Calculated properties

ordered AlP0.5As0.5 in No. 156 by PET-OMAD-S (machine-learned potential) => volume per atom 21.6 Å³ per atom
ordered AgCl0.5Br0.5 in No. 123 by WC => volume per atom 20.0 Å³ per atom